Simulation summary

Mg8PtSi2 in C2/m
functional: r2SCAN
unscreened plasma frequency: 3.37 eV
Fermi velocity vF (rms): 6.33 ×10⁵ m/s
ρλ: 28.9 ×10⁻¹⁶ Ω m²
minimum plasma frequency: 2.96 eV
highest plasma frequency ωp in any direction: 3.88 eV
electrical resistivity times electron mean free path (ρ·λ) for transport along the best axis: 22.8 ×10⁻¹⁶ Ω m²

NiHf3S6 in R-3
functional: r2SCAN
unscreened plasma frequency: 1.42 eV
Fermi velocity vF (rms): 2.34 ×10⁵ m/s
ρλ: 60.6 ×10⁻¹⁶ Ω m²
minimum plasma frequency: 1.39 eV
highest plasma frequency ωp in any direction: 1.44 eV
electrical resistivity times electron mean free path (ρ·λ) for transport along the best axis: 60.4 ×10⁻¹⁶ Ω m²

TiCr in P63/mmc
functional: r2SCAN
unscreened plasma frequency: 0.91 eV
Fermi velocity vF (rms): 1.19 ×10⁵ m/s
ρλ: 79.0 ×10⁻¹⁶ Ω m²
minimum plasma frequency: 0.83 eV
highest plasma frequency ωp in any direction: 0.94 eV
electrical resistivity times electron mean free path (ρ·λ) for transport along the best axis: 73.1 ×10⁻¹⁶ Ω m²

Cr4ZnAlC2 in P-6m2
functional: r2SCAN
unscreened plasma frequency: 2.87 eV
Fermi velocity vF (rms): 2.71 ×10⁵ m/s
ρλ: 16.9 ×10⁻¹⁶ Ω m²
minimum plasma frequency: 1.07 eV
highest plasma frequency ωp in any direction: 3.44 eV
electrical resistivity times electron mean free path (ρ·λ) for transport along the best axis: 12.0 ×10⁻¹⁶ Ω m²

ScRhAu2 in I4/mmm
functional: r2SCAN
unscreened plasma frequency: 3.54 eV
Fermi velocity vF (rms): 5.29 ×10⁵ m/s
ρλ: 22.6 ×10⁻¹⁶ Ω m²
minimum plasma frequency: 2.94 eV
highest plasma frequency ωp in any direction: 4.50 eV
electrical resistivity times electron mean free path (ρ·λ) for transport along the best axis: 14.9 ×10⁻¹⁶ Ω m²

Y2Pd3Ag2 in C2/m
functional: r2SCAN
unscreened plasma frequency: 3.85 eV
Fermi velocity vF (rms): 5.51 ×10⁵ m/s
ρλ: 19.3 ×10⁻¹⁶ Ω m²
minimum plasma frequency: 3.44 eV
highest plasma frequency ωp in any direction: 4.12 eV
electrical resistivity times electron mean free path (ρ·λ) for transport along the best axis: 16.3 ×10⁻¹⁶ Ω m²

YMg5Rh2 in Immm
functional: r2SCAN
unscreened plasma frequency: 4.33 eV
Fermi velocity vF (rms): 5.74 ×10⁵ m/s
ρλ: 16.8 ×10⁻¹⁶ Ω m²
minimum plasma frequency: 3.90 eV
highest plasma frequency ωp in any direction: 4.74 eV
electrical resistivity times electron mean free path (ρ·λ) for transport along the best axis: 13.4 ×10⁻¹⁶ Ω m²

Hf4GaAsN2 in P-6m2
functional: r2SCAN
unscreened plasma frequency: 3.60 eV
Fermi velocity vF (rms): 4.82 ×10⁵ m/s
ρλ: 19.3 ×10⁻¹⁶ Ω m²
minimum plasma frequency: 2.47 eV
highest plasma frequency ωp in any direction: 4.04 eV
electrical resistivity times electron mean free path (ρ·λ) for transport along the best axis: 15.6 ×10⁻¹⁶ Ω m²